compound  case  theory  ²⁷Al nuclear quadrupole coupling constant (NQCC) [MHz]  integrated spin magnetization in the atom's Voronoi volume [electrons]
sapphire (aluminum oxide)  Cr at the Al position, charge -1, spin 2, about C1 symmetry, nucleus: Al with 6 O at 1.86 to 1.99 Å, 3.46 Å from the atom with the most spin  DD-PBE0 on HSE06 geometries  -4.21  0.003
wurtzite aluminum nitride  Tc at the Al position, charge -2, spin 2, about Cs symmetry, nucleus: Al with 4 N at 1.81 to 1.92 Å, 3.27 Å from the atom with the most spin, mean of 2 alike  DD-PBE0 on HSE06 geometries  -6.95  0.022